Compound & Space group & System & Functional & Remark & Result & observed \\
\hline
SrGa2In2 & Imm2 & (010) surface, 9.8 Å film & PBE & - & DOS near EF (about ±0.2 eV) 0.436 states/eV per atom & - \\
NiCoSi2 & Pmm2 & (1 1 0)-oriented surface, film thickness 4.4 Å & PBE & - & DOS near EF (about ±0.2 eV) 0.806 states/eV per atom & - \\
ZrTiSi2 & P21/m & - & r2SCAN & - & DOS near EF (about ±0.2 eV) 0.262 states/eV per atom & - \\
AgW2 & P-3m1 & (11-20)-oriented surface, film thickness 6.9 Å & r2SCAN & - & DOS near EF (about ±0.2 eV) 0.843 states/eV per atom & - \\
AlCrMo & I4mm & (1 1 0)-oriented surface, film thickness 6.5 Å & PBE & doubtful & DOS near EF (about ±0.2 eV) 0.808 states/eV per atom & - \\
MoNbSe4 & Cm & - & vdW-DF-cx & - & DOS near EF (about ±0.2 eV) 0.596 states/eV per atom & - \\
hexagonal close-packed Ru & - & (10-10)-oriented surface, film thickness 11.8 Å & PBE & - & DOS near EF (about ±0.2 eV) 1.207 states/eV per atom & - \\
fcc Pt & - & (0 0 1)-oriented surface, film thickness 9.9 Å & r2SCAN & - & DOS near EF (about ±0.2 eV) 1.713 states/eV per atom & - \\
NiRu & P4/mmm & (110) surface, 9.0 Å film & vdW-DF-cx & - & DOS near EF (about ±0.2 eV) 1.551 states/eV per atom & - \\
RuGeO4 & Cmmm & (0 1 0)-oriented surface, film thickness 6.3 Å & PBEsol & - & DOS near EF (about ±0.2 eV) 0.575 states/eV per atom & - \\
CoCuSi4 & R-3m & (11-20) surface, 5.8 Å film & PBEsol & - & DOS near EF (about ±0.2 eV) 0.512 states/eV per atom & - \\
VZrN2 & R-3m & (10-10)-oriented surface, film thickness 5.4 Å & r2SCAN & - & DOS near EF (about ±0.2 eV) 0.402 states/eV per atom & - \\
FeI2 & P-3m1 & - & r2SCAN+rVV10 & not the ground state & DOS near EF (about ±0.2 eV) 0.886 states/eV per atom; average Fermi velocity 1.407 10⁵ m/s; spin polarisation near the Fermi level -100 %; largest atomic spin magnetic moment 3.505 μB & ordered moment 3.7 μB (CdI2 type, for Fe) \\
Al2V3TiC2 & P3m1 & - & revPBE & - & DOS near EF (about ±0.2 eV) 0.487 states/eV per atom & - \\
NiRu2 & P-3m1 & (11-20)-oriented surface, film thickness 3.9 Å & AM05 & - & DOS near EF (about ±0.2 eV) 1.387 states/eV per atom & - \\
FeCoNi & P2/m & - & vdW-DF & - & DOS near EF (about ±0.2 eV) 0.823 states/eV per atom; spin polarisation near the Fermi level -63.70 %; largest atomic spin magnetic moment 2.688 μB & - \\